Simulation summary

ZrRhGa (P63/mmc) by DFT (PBEsol) -> volume per atom 16 A^3/atom
thallium lead iodide (TlPbI3) (Cmcm, no. 63) by DFT (PBEsol) -> electron band mass 0.32 m_e
In4ZnS3 (P2/c) by PET-OMAD-S (machine-learned potential) -> enthalpy of formation -0.3 eV atom⁻¹
Li2MgSe4Si (I-42m, no. 121) by HSE06 hybrid DFT -> strong-absorption onset (α = 10 μm⁻¹) 4.315 eV, reflectance R at λ = 589 nm 14.41 %, refractive index at 589 nm 2.224, imaginary part of the refractive index at 589 nm 0.000, refractive index at 193 nm 2.425, imaginary part of the refractive index at 193 nm 1.317